DFT results

We ran HSE06 on r2SCAN+rVV10 geometries on an isolated slab with 6 metal-atom layers built from bulk ferroelectric Pca21 HfO2 in the (001) orientation (polar axis c, with 1 × (3 O replaced by 2 N) on each face per 26 Å² cell, faces named by its polarization as cut) (remark: not checked against measurements; the film left that phase as it relaxed, and what it became depends on the search; rough, as the bare film leaves this phase) and found that its oxygen-to-nitrogen exchange reaction energy of the bare film with NH3, evolving H2O, per 3 O replaced by 2 N (negative when favoured) is 5.260 eV. We ran one-shot HSE06 on r2SCAN+rVV10 orbitals and geometries on an isolated slab with 6 metal-atom layers built from bulk ferroelectric Pca21 Hf0.5Zr0.5O2 in the (001) orientation (polar axis c, Hf and Zr in alternate planes, with 1 × (F⁻ added on the positive face and H⁺ added on the negative face) per 26 Å² cell) (remark: not checked against measurements; rough, as the bare film leaves this phase) and found that its total-energy change per pair of compensating surface charges, relative to the bare film, with HF consumed (negative if favored) is -0.990 eV. We ran r2SCAN+rVV10 on an isolated slab with 2 metal-atom layers built from bulk ferroelectric Pca21 ZrO2 in the (001) orientation (polar axis c, with 2 H2O taken up on each face per 27 Å² cell, faces named by its polarization as cut) (remark: this method missed its lab check; the film left that phase as it relaxed, and what it became depends on the search; rough, as the bare film leaves this phase) and found that its total-energy change on adsorption per H2O added to the pristine slab (negative if stabilizing) is -1.467 eV.